When YPb₂ (#63) (geometry optimized at the r²SCAN level, axis convention c < a < b) is calculated with hybrid DFT (HSE06), the mean Fermi velocity is 9.65 ×10⁵ m/s.

We ran r²SCAN on r²SCAN+rVV10 geometries on a C atom (bonded to 2 H, N and C; one of 4 alike) of intact adsorbed Zr(NEtMe)4 on hydroxylated α-Al₂O₃(0001) surface with 15.3 bridging OH groups per nm² (coverage = 0.73/nm2) and found that its Bader charge of C (ground state) is 0.45 e, its Bader charge of C (with the core hole, counting its charge) is -0.70 e, its adsorbate's gain of Bader electrons with the core hole (which overstates the charge transfer) is 0.08 and its range of the initial-state C 1s shifts over the like atoms (highest less lowest) is 0.32 eV.

When the Au adatom on freestanding monolayer 2H-MoS₂ under 4% biaxial tensile strain is calculated with hybrid DFT (HSE06) (remark: not checked against measurements), the formation energy when neutral (from fcc Au) is 2.44 eV.

We ran scalar-relativistic MP2 on an isolated neutral Rb–Hg atom pair (lowest potential curve found, separated-atom asymptote set to zero) (remark: not checked against measurements) and found that its interaction energy (0.5 Å apart) is 3484.2 eV, its interaction energy (0.6 Å apart) is 1882.7 eV, its interaction energy (0.7 Å apart) is 1103.0 eV, its interaction energy (0.8 Å apart) is 671.4 eV, its interaction energy (0.9 Å apart) is 414.4 eV and its interaction energy (1 Å apart) is 260.6 eV.

When w-GaN:Sc with Sc at 25% of cation sites (biaxially strained (+3%) (0001) film, single Ga₃₆Sc₁₂N₄₈ SQS, coherent polarization reversal through the layered hexagonal phase) is calculated with HSE06 on r²SCAN+rVV10 geometries (remark: not checked against measurements), the switching barrier is 249.4 meV per formula unit.

When the gas-phase ion-pair formation e⁻ + CF3CF=CHF → CF3CFCH⁺ (rearranged) + F⁻ + e⁻ (parent molecule: (Z)-1,2,3,3,3-pentafluoropropene) is calculated with CCSD(T)//ωB97X-D3(BJ) (remark: not checked against measurements), the thermochemical threshold energy at 0 K is 9.81 eV.

When one extra Mo atom in phosphosilicate glass whose P:Si atomic ratio is 1:8 (charge state q = +3, electron chemical potential at midgap, average over the cells' most stable sites) is calculated with r²SCAN+rVV10 on r²SCAN geometries (remark: not checked against measurements; the glass is a bond-switching model), the solution energy (against bulk Mo) is 6.41 eV and the solution energy (against a free Mo atom) is 0.43 eV.

When the gas-phase dissociation Ta(OMe)5 → Ta(OMe)4 + OCH3 is calculated with PBE0-D3(BJ)//ωB97X-D3(BJ) (remark: not checked against measurements), the bond dissociation energy at 0 K is 4.25 eV.

We ran optB88-vdW//r²SCAN+rVV10 on the reaction O-H* + Ru(EtCp)2 → O-Ru(EtCp)* + EtCpH (Ru(EtCp)2 = bis(ethylcyclopentadienyl)ruthenium) at a full inhibitor layer of 1,2,4-triazole (bound by triazole + OH* → C2H2N3* + H2O; 3.4 per nm²), less one molecule per cell, on a-SiO₂ (4.1 OH/nm²) (surface cell area 1.45 nm²) (remark: not checked against measurements; one patch of a glass that a learned potential made; the slab has a lower form) and found that its transition-state energy (relative to the separated reactants) is 0.84 eV, its activation barrier (from the adsorbed state) is 2.02 eV, its reaction energy (from the separated reactants to the adsorbed products) is -0.06 eV and its reaction energy (from the separated reactants to the separated products) is 1.42 eV.

We ran DFT (r2SCAN) on N_O in amorphous In-Ga-Zn-O (In:Ga:Zn = 3:1:2) (mean value over the sites) (remark: a learned potential made the glass; not checked against measurements, and a related check on crystals missed; the RPA puts such levels lower in energy) and found that its transition level below conduction band (+1/-1) is 0.40 eV.

We ran CCSD(T)//ωB97X-D3(BJ) on the gas-phase dissociative ionization e⁻ + AlF2Br → AlFBr + F⁺ + 2 e⁻ (remark: not checked against measurements) and found that its thermochemical threshold energy at 0 K is 23.98 eV.

We ran r²SCAN+rVV10 on initially bare monoclinic ZrO2(-111), after replacing 5.3 O per nm² by 2 F each (1.33 nm² cell) (remark: from a provisional projection) and found that its mean ICOHP of the intact back bonds to O before the modification (surface Zr bonded to 2 F of the added atoms) is -4.10 eV and its mean ICOHP of the intact back bonds to O after the modification (surface Zr bonded to 2 F of the added atoms) is -4.12 eV.

We ran LAK on r²SCAN geometries on an O atom (neighbours Ga at 1.88 Å (which has 5 O), Zn at 1.92 Å (4 O), Zn at 1.95 Å (4 O); 3.46 Å from the defect) at an O vacancy (charge +1; the missing O was bonded to 1 Ga and 2 Zn; nearest metals Zn at 1.8 Å, Zn at 2.6 Å, Ga at 3.5 Å, Zn at 3.6 Å and Zn at 3.6 Å) in glassy InGaZnO₄ (remark: a learned potential made the glass; it may ionize in a larger cell; this form is never the stable one in HSE06) and found that its net s spin on the atom (in its PAW sphere) is 0.009 electrons and its net p spin on the atom (in its PAW sphere) is 0.074 electrons.

We ran hybrid DFT (HSE06) on C on O's site in β-Ga2O3 (C2/m) (charge +1, spin 1/2, on the O site with 3 Ga at a mean 1.87 Å, about Cs symmetry, nucleus: O with 1 C at 1.45 Å and 2 Ga at 1.99 to 2.00 Å, 1.45 Å from the atom with the most spin) (remark: this charge is never the stable one) and found that its principal ¹⁷O hyperfine value (smallest in size) is 4.81 MHz, its principal ¹⁷O hyperfine value (middle in size) is 6.53 MHz, its principal ¹⁷O hyperfine value (largest in size) is -29.8 MHz and its core-polarization part of the isotropic ¹⁷O hyperfine coupling is 8.12 MHz.

When a single O-for-Ir substitution 4.4 Å under the mixed Al–Ir termination of IrAl(110) (O shifts off the site during geometry optimization) is calculated with r²SCAN+rVV10 on rescaled rev-vdW-DF2 geometries (remark: the same calculation in rev-vdW-DF2 missed its lab check on pure metals), the substitution energy (O taken from gaseous H2O minus H2, Ir returned to solid Ir) is 2.57 eV.

When the gas-phase dissociative ionization e⁻ + SiH(OMe)3 → SiH(OMe)2⁺ + OCH3 + 2 e⁻ is calculated with ωB97M-V//ωB97X-D3(BJ) (remark: not checked against measurements), the thermochemical threshold energy at 0 K is 11.45 eV.

We ran a collision-limit estimate on ωB97M(2)//PBE0-D3(BJ) on the gas-phase reaction SiMe3Br → SiMe3 + Br (remark: not checked against measurements) and found that its log10 of an upper bound on the high-pressure rate constant in s⁻¹ (200 °C) is -29.9, its log10 of an upper bound on the high-pressure rate constant in s⁻¹ (300 °C) is -21.8 and its log10 of an upper bound on the high-pressure rate constant in s⁻¹ (400 °C) is -16.0.

We ran DFT (PBEsol) on monoclinic P21/c Hf₀.₅Zr₀.₅O₂ with 18.8% cation-site Sb doping and 4.69% of O sites vacant for charge compensation (fully relaxed, single Hf₁₃Zr₁₃Sb₆O₆₁ SQS) and found that its mean static permittivity (at fixed strain) is 22.7, its lowest principal static permittivity (at fixed strain) is 19.3, its middle principal static permittivity (at fixed strain) is 22.7 and its highest principal static permittivity (at fixed strain) is 26.0.

We ran HSE06 on r²SCAN geometries on an O atom (bonded to 3 In and 1 Zn; 3.86 Å from the defect) at interstitial H (charge -1; as a hydroxyl; nearest metals Ga at 2.4 Å, In at 2.4 Å, Zn at 2.5 Å, Zn at 2.7 Å and In at 3.1 Å) in amorphous In-Ga-Zn oxide (In:Ga:Zn = 2:2:1) (remark: such values missed their lab check; a learned potential made the glass; metals trap two of the electrons, and in HSE06 such forms are almost never as stable as charge +1; includes a lasting rearrangement of the glass) and found that its quadrupole coupling C_Q of ¹⁷O is 1.93 MHz.

We ran DFT (r2SCAN) on the D513 Ni2Al3(11-20) / 7 atomic planes of N-terminated rock-salt TiN(111) / D513 Ni2Al3(11-20) junction (stack listed bottom to top, 3:14:3 surface unit cells, maximum strain 4.1%, twist between close-packed rows of successive crystals 17° then 17°) (remark: an idealized interface; a lower structure may exist) and found that its interlayer spacing (between the TiN and the upper Ni2Al3) is 1.12 Å, its shortest N-Al distance (between the TiN and the upper Ni2Al3) is 1.90 Å, its shortest N-Ni distance (between the TiN and the upper Ni2Al3) is 1.89 Å, its shortest Ti-Al distance (between the TiN and the upper Ni2Al3) is 2.81 Å and its shortest Ti-Ni distance (between the TiN and the upper Ni2Al3) is 2.72 Å.

We ran harmonic transition-state theory on r²SCAN+rVV10//rev-vdW-DF2 on the reaction Mo((CH3)3CN)(NH3)* → Mo((CH3)3CN)* + NH3* on Mo/N-terminated β-Mo2N(001) (remark: the same calculation in rev-vdW-DF2 missed its lab check on barriers) and found that its log10 of the forward rate constant in s⁻¹ (200 °C) is 5.8, its log10 of the forward rate constant in s⁻¹ (300 °C) is 7.1 and its log10 of the forward rate constant in s⁻¹ (400 °C) is 8.0.

When atomic hydrogen adsorbed on the Ru(101̄5) surface with 1.8 preadsorbed acetylacetonate ligands per nm² (1.69 nm² cell, acac: acetylacetonate) is calculated with rev-vdW-DF2, the net Bader charge on the adsorbate is -0.28 e, the work function change on adsorption is 0.00 eV and the highest harmonic wavenumber of the adsorbate is 1137 cm-1.

When SiHBr₂(ads) → SiBr₂(ads) + H(ads) on Si-terminated TaSi₂(101̄2) is calculated with harmonic transition-state theory on rev-vdW-DF2 (remark: this method missed its lab check on barriers), the log10 of the forward rate constant in s⁻¹ (200 °C) is 11.9, the log10 of the forward rate constant in s⁻¹ (300 °C) is 12.2, the log10 of the forward rate constant in s⁻¹ (400 °C) is 12.4 and the log10 of the backward rate constant in s⁻¹ (300 °C, per site at unit coverages) is 10.8.

When IrCl₃ adspecies on the Si-terminated (011) surface of IrSi (cell axes b < a < c) is calculated with RPBE//rev-vdW-DF2 (remark: the same calculation in rev-vdW-DF2 missed its lab check; a bond is so stretched that an adsorbate may be little more than its pieces; some starts fell apart, so it may be short-lived), the adsorption energy (negative if bound) is -3.36 eV and the formation energy (against Ir(s), HCl(g) and H2(g)) is -0.52 eV.